Computed values

We ran DFT (r2SCAN) on a freestanding sheet of CdI2-type PtSe$_2$ (4L) (remark: doubtful) and found that its density of states N(E) averaged over approximately E$_F$ ± 0.2 eV is 0.140 states/eV per atom. When a (010)-oriented Fe$_5$CoNi$_2$ surface [Cmm2] (7.7 Å thick layer) is calculated with vdW-DF-cx, the density of states N(E) averaged over approximately E$_F$ ± 0.2 eV is 1.047 states/eV per atom, the spin polarisation of the electronic states near the Fermi level is -44.32 % and the largest single-site spin moment (m$_{max}$) is 2.933 μ_B. When the (010) surface of TiMo [Cmmm] (4.6 Å film) is calculated with DFT (r2SCAN), the density of states N(E) averaged over approximately E$_F$ ± 0.2 eV is 0.966 states/eV per atom. We ran DFT (PBEsol) on Hf$_2$Ag [I4/mmm] and found that its density of states N(E) averaged over approximately E$_F$ ± 0.2 eV is 0.422 states/eV per atom and its avg. Fermi velocity v$_F$ is 4.571 10⁵ m/s.